Calculated properties

Calculations on the (010) monoclinic PbSnSSe surface (Cm) (4.2 Å film) with HISS yield an E_vac − E_CBM of 3.81 eV.